Computed values

- polar orthorhombic (Pca21) HfO2 with Tb on 6.25% of the cation sites and compensating vacancies on 1.56% of the O sites, stress-free, one quasi-random Hf30Tb2O63 cell, uniform polarization reversal with the polar and spacer layers swapping roles: PBEsol (remark: not checked against measurements) energy of the switched state relative to the initial state, with the dopant sites unchanged 17.5 meV per formula unit, P<sub>s</sub> = ΔP/2 along the c axis 49.1 μC cm⁻²
- HfO<sub>2</sub>:(La,Nb) in the polar Pca2₁ phase, on 6.25% and 6.25% of cation sites respectively, +2% biaxially strained (001) film, disorder represented by a single Hf<sub>28</sub>La<sub>2</sub>Nb<sub>2</sub>O<sub>64</sub> SQS, concerted polarization flip along the tetragonal pathway: r2SCAN (remark: not checked against measurements; the tetragonal structure is distorted) energy of the switched state relative to the initial state, with the dopant sites unchanged -5.7 meV per formula unit, P<sub>s</sub> = ΔP/2 along the c axis 39.0 μC cm⁻²
- polar Pca2₁ phase of ZrO<sub>2</sub> with 6.25 cat.% Ga and compensating vacancies on 1.56% of O sites, (001) film with ε<sub>xx</sub> = ε<sub>yy</sub> = -2% in the film plane, one Zr<sub>30</sub>Ga<sub>2</sub>O<sub>63</sub> SQS supercell, homogeneous reversal, former spacer layers carrying the polarization afterwards and former polar layers acting as spacers: r2SCAN+rVV10 (remark: not checked against measurements) energy of the switched state relative to the initial state, with the dopant sites unchanged 30.0 meV per formula unit, P<sub>s</sub> = ΔP/2 along the c axis 49.6 μC cm⁻²
- Hf<sub>0.5</sub>Zr<sub>0.5</sub>O<sub>2</sub> in the polar orthorhombic phase (space group Pca2_1, No. 29) with uncompensated V_O on 1.56% of O sites, (001) film with ε<sub>xx</sub> = ε<sub>yy</sub> = +2% in the film plane, one Hf<sub>16</sub>Zr<sub>16</sub>O<sub>63</sub> SQS supercell, homogeneous reversal, former spacer layers carrying the polarization afterwards and former polar layers acting as spacers: r2SCAN+rVV10 (remark: not checked against measurements) energy of the switched state relative to the initial state, with the dopant sites unchanged 9.9 meV per formula unit, P<sub>s</sub> = ΔP/2 along the c axis 46.7 μC cm⁻²
- polar orthorhombic (Pca21) HfO<sub>2</sub> with La on 6.25% of the cation sites and compensating vacancies on 1.56% of the O sites, with the dopants filling adjacent cation planes in turn, normal to the polar phase's b axis, stress-free Hf<sub>30</sub>La<sub>2</sub>O<sub>63</sub> supercell, uniform polarization switching with interchange of the polar and nonpolar layers: PBEsol (remark: not checked against measurements) energy of the switched state relative to the initial state, with the dopant sites unchanged 15.5 meV per formula unit, P<sub>s</sub> = ΔP/2 along the c axis 48.4 μC cm⁻²
- HfO<sub>2</sub>:(Y,Mo) in the polar Pca2₁ phase, on 12.5% and 6.25% of cation sites respectively, unstressed, a single quasi-random Hf<sub>26</sub>Y<sub>4</sub>Mo<sub>2</sub>O<sub>64</sub> supercell, uniform P reversal in which polar and spacer layers trade places: LDA (remark: not checked against measurements) energy of the switched state relative to the initial state, with the dopant sites unchanged 7.2 meV per formula unit, P<sub>s</sub> = ΔP/2 along the c axis 53.2 μC cm⁻²
- polar orthorhombic (Pca21) HfO2 with Sr on 3.12% of the cation sites and Ta on 6.25% of the cation sites, stress-free, one quasi-random Hf29Ta2SrO64 cell, uniform polarization reversal with the polar and spacer layers swapping roles: LDA (remark: not checked against measurements) energy of the switched state relative to the initial state, with the dopant sites unchanged 0.1 meV per formula unit, P<sub>s</sub> = ΔP/2 along the c axis 56.7 μC cm⁻²
- polar orthorhombic (Pca21) Hf0.5Zr0.5O2 with Mg on 3.12% of the cation sites and W on 3.12% of the cation sites, stress-free, one quasi-random Hf15Zr15MgWO64 cell, uniform polarization reversal with the polar and spacer layers swapping roles: LDA (remark: not checked against measurements) energy of the switched state relative to the initial state, with the dopant sites unchanged -0.8 meV per formula unit, P<sub>s</sub> = ΔP/2 along the c axis 56.0 μC cm⁻²
- polar orthorhombic (Pca21) HfO2 with Cr on 12.5% of the cation sites and compensating vacancies on 3.12% of the O sites, stress-free, one quasi-random Hf28Cr4O62 cell, uniform polarization reversal with the polar and spacer layers swapping roles: r2SCAN+rVV10 (remark: not checked against measurements) energy of the switched state relative to the initial state, with the dopant sites unchanged 38.5 meV per formula unit, P<sub>s</sub> = ΔP/2 along the c axis 44.5 μC cm⁻²
- polar Pca2₁ phase of Hf<sub>0.5</sub>Zr<sub>0.5</sub>O<sub>2</sub> with 6.25 cat.% Tm and compensating vacancies on 1.56% of O sites, unstressed, a single quasi-random Hf<sub>15</sub>Zr<sub>15</sub>Tm<sub>2</sub>O<sub>63</sub> supercell, uniform P reversal in which polar and spacer layers trade places: r2SCAN+rVV10 (remark: not checked against measurements) energy of the switched state relative to the initial state, with the dopant sites unchanged 15.2 meV per formula unit, P<sub>s</sub> = ΔP/2 along the c axis 49.1 μC cm⁻²